an O vacancy with added N near the interface of amorphous HfO2 on amorphous SiO2 (model 2), 1.0 Å into the amorphous HfO2 from interface 1; HISS (remark: one site in one model; a lower structure may be missing; not checked against measurements); N binding energy at fixed charge state q = +2 (free-atom reference, positive = bound) 1.99 eV; binding energy E_b referenced to an isolated N atom, positive for a bound state, for the Fermi level at the middle of the amorphous HfO2 band gap 3.95 eV